Simulation summary

Calculations on the tetragonal Cs2CuBrCl6 (100) surface in I4/mmm, No. 139 (3.7 Å thick film) with hybrid DFT (HSE06) yield a calculated band gap of 1.36 eV.

Calculations on trigonal HfTi2Te6 in P-31c, No. 163 with r²SCAN+D3(BJ) yield a calculated band gap of 0.00 eV.

With hybrid DFT (HSE06), we obtain for the orthorhombic TaWMo2 (010) surface in Immm, No. 71 (9.0 Å thick film) a calculated band gap of 0.00 eV.

Calculations on hexagonal MoRu3 in P63/mmc, No. 194 with hybrid DFT (HSE06) yield a calculated band gap of 0.00 eV.